Simulation summary

LDA gives Hf2ZrNbO8 [Pmm2, orthorhombic] (+2.4% biaxial strain in the (010) plane, other dimensions held) (remark: doubtful) a density of states within about 0.4 eV of the Fermi energy of 0.251 states/eV per atom.
PBE gives aluminium nitride (AlN) [F-43m, cubic] a total energy per atom referenced to the wurtzite (B4) structure of 20.80 meV per atom.
PBE gives FeMnCoNi [Pmmm, orthorhombic] a formation energy per atom of 0.0 eV/atom.
PET-MAD-S 1.6 (machine-learned potential) predicts that Ba6ZrSnO2 [P4/mmm, tetragonal] (+3% uniaxial strain along [001], other dimensions held) has an E_strained − E_unstrained of 4.185 meV per atom and an applied uniaxial stress (σ > 0 for tension) of 1.287 GPa.
MACE-MPA-0 (machine-learned potential) gives Fe3Ga3N4Cl4 [Imm2, orthorhombic] (+1.6% biaxial strain in the (001) plane) an E_strained − E_unstrained of 2.907 meV per atom and a ⟨σ∥⟩ (tension positive) of 1.840 GPa.
PBE+D3(BJ) gives Cd4SSeTe2 [Pm, monoclinic] (+1% uniaxial strain along [010], other dimensions held) (remark: doubtful: the gap is so narrow that the bands may be crossed or inverted) a calculated min. direct gap of 0.103 eV.
RPBE predicts that LiSrTiH6 [F-43m] (-1% uniaxial strain along [111]) has a calculated VBM–CBM gap of 0.0 eV.
PBE gives Ga5AlP6 [C222, orthorhombic] a formation energy per atom of -0.5 eV/atom.